Simulation summary

## unimolecular decomposition of NiI(NH2)(g) to Ni(NH2)(g) and I(g)
ωB97M-V//ωB97X-D3(BJ) results
remark: not checked against measurements
0 K bond dissociation energy: 2.90 eV

## TiN(111), with a full layer of O in the places of the next N, and H on one O in three, (cyclopentadienyl)trimethoxohafnium adsorbed, 0.93 nm² cell, gas at 10 Pa
transition-state theory on r2SCAN+rVV10 results
remark: not checked against measurements; crowded by its periodic images
base-10 logarithm of the equilibrium fractional coverage of the intact adsorbate at 250 °C, without reactions: -2.1

## Si(111), with one H on each top Si atom, etch step (*Si)SiF3 + HF(g) + H2O(g) → *SiH + H2O(g) + SiF4(g) (HF breaking the last Si-Si back bond, with H2O as the proton's relay), 1.15 nm² cell
HSE06-D3(BJ)//r2SCAN+rVV10 with a ωB97M-V cluster correction results
remark: not checked against measurements
energy of co-adsorption of both molecules prior to reaction (exothermic negative): -0.70 eV
ΔE (separated reactants → separated products): -1.17 eV
ΔE (separated reactants → adsorbed products): -1.51 eV
energy change on desorption of both gaseous product molecules: 0.34 eV

## decomposition of surface-bound SiH3SiH2SiH2 to surface-bound SiH2SiH2 and SiH3 on silicon-terminated NbSi2(10-12)
harmonic transition-state theory on r2SCAN+rVV10//rev-vdW-DF2 results
remark: the same calculation in rev-vdW-DF2 missed its lab check on barriers; an adsorbate has partly split
log10 of the reverse reaction rate per site in s⁻¹ at unit coverages and 300 °C: 3.0

## gas-phase reaction NHCHCHNH → NHCHCN + H2
optB88-vdW//PBE0-D3(BJ) results
remark: the same calculation in ωB97M-V missed its lab check on main-group barriers
one-step enthalpy of activation, 298 K: 371.3 kJ mol⁻¹

## surface reaction MoF6_ads → MoF5_ads + F_ads on Mo(110) with 10.7 × 10¹⁴ cm⁻² of preadsorbed NH, 1.12 nm² cell
harmonic transition-state theory on RPBE//rev-vdW-DF2 results
remark: any barrier to entering the layer is left out; DFT didn't follow the whole path; may be too fast, as any rise to the separated fragments isn't counted
log10 of the reactive sticking coefficient at 300 °C, neglecting site blocking by the layer: -6.9

## Heusler Cu2HfAl (Fm-3m, No. 225), r2SCAN structure
DFT-PBEsol results
ρ₀λ product (constant mean free path approximation): 11.7 ×10⁻¹⁶ Ω m²

## gas-phase insertion Pt(CH3)3Cp + SiH2 → Pt(SiH2CH3)(CH3)2Cp
transition-state theory with Eckart tunneling on ωB97M-V//ωB97X-D3(BJ) results
remark: this method missed its lab check on rates; may be far slower at low pressure
log10 of the high-pressure-limit rate constant (cm³ molecule⁻¹ s⁻¹) at 100 °C: -17.3
log10 of the high-pressure-limit rate constant (cm³ molecule⁻¹ s⁻¹) at 200 °C: -16.8
log10 of the high-pressure-limit rate constant (cm³ molecule⁻¹ s⁻¹) at 300 °C: -16.5
log10 of the high-pressure-limit rate constant (cm³ molecule⁻¹ s⁻¹) at 400 °C: -16.2